Within ωB97M-V//r²SCAN+rVV10, acetylacetone (enol) adsorbed on hydroxylated monoclinic HfO2(001), with 7.6 bridging OH per nm² (coverage 0.95 per nm², reacted: split into C5H7O2 (on Hf) and H (on O), 1 O-H bond opened) (remark: not checked against measurements; other products may be lower) is found to have an energy change on reactive adsorption of the gas-phase molecule (negative if exothermic) of -1.51 eV. Cl2 adsorbed on α-cristobalite SiO2(101) with 2.4 OSiMe3 and 2.4 OH per nm² (coverage 0.61 per nm², reacted: split into CH3Cl (with CH3 from the surface, unbound) and Cl (on Si), 1 Cl-Cl bond opened) was studied in r²SCAN+rVV10 (remark: not checked against measurements; one of several forms of this termination; other products may be lower), where its energy change on reactive adsorption of the gas-phase molecule (negative if exothermic) equals -2.67 eV. hexafluorobutadiene adsorbed on Si(100)-(2×1), with one NH2 and one H on each dimer, and every NH2 on the same side of the row (coverage 0.85 per nm², reacted: C4H4N2F6 (with H4N2 from the surface, on Si)) was studied in rev-vdW-DF2//r²SCAN+rVV10 (remark: not checked against measurements; other products may be lower), where its energy change on reactive adsorption of the gas-phase molecule (negative if exothermic) equals -1.14 eV.